Computed values

Calculations on tungsten ditelluride in P-6m2 ((0001) plane strained biaxially by -1.5%) with rev-vdW-DF2 (remark: doubtful: two programs disagree under rev-vdW-DF2) yield a directionally averaged hole effective mass (harmonic mean) of 0.680 m0.

With r²SCAN, we obtain for BaVSbO6 in P312 a directionally averaged hole effective mass (harmonic mean) of 1.997 m0 and a 50th-percentile optical transition energy of 6.215 eV.

Calculations on thiourea (CH4N2S) in Pnma (uniaxial [001] strain of +2.4%, laterally clamped) with rVV10 yield a directionally averaged hole effective mass (harmonic mean) of 1.322 m0, a strain energy of 0.491 meV/atom and an applied uniaxial stress (σ > 0 for tension) of 0.579 GPa.

Calculations on KLiCd3O4 in Cm (same cell size and shape as KLiZn3O4) with r²SCAN yield a directionally averaged hole effective mass (harmonic mean) of 1.003 m0.